First-principles data

When TaSbO4 (phase not stated) is measured, the band gap is 3.7 eV (powder). At the HSE06 level, TaSbO4 (#2) shows a calculated band gap of 3.7 eV.
At the DD-r²SCANH with spin-orbit coupling level, calcite-type gallium orthoborate shows a calculated band gap of 7.9 eV.